First-principles data

compound, symmetry, functional, local magnetic moment on U [Bohr magnetons]
Cs₃LiU₂Te₆, C2/m, r²SCAN+rVV10, 2.23